Computed values

B3LYP-D4/C-PCM with 12 explicit outer waters run on aqueous species Ni(C2H5O7P2)(H2O)4⁻, octahedral, triplet, ligand bound by 2 phosphoryl O, protonated at alcohol O and phosphoryl O; ligand, in any protonation state: 1-hydroxyethane-1,1-diphosphonate finished: average Ni–O bond distance for coordinated phosphoryl groups = 2.077 Å, Ni–water bond distance (avg.) = 2.115 Å, count of donated hydrogen bonds to outer-sphere water = 7, H-bond count with outer waters (solute as acceptor) = 10
B3LYP-D4/C-PCM with 12 explicit outer waters run on aqueous [Ni(H2PO4)2(H2O)4], octahedral, triplet, ligand bound by 2 phosphoryl O, protonated at phosphoryl O ×4; ligand, in any protonation state: phosphate finished: average Ni–O bond distance for coordinated phosphoryl groups = 2.089 Å, Ni–water bond distance (avg.) = 2.102 Å, count of donated hydrogen bonds to outer-sphere water = 7, H-bond count with outer waters (solute as acceptor) = 7